| formula | space group | method | calculated band-gap energy [eV] |
|---|---|---|---|
| LaAgOTe | P3m1 | HSE06 | 0.4 |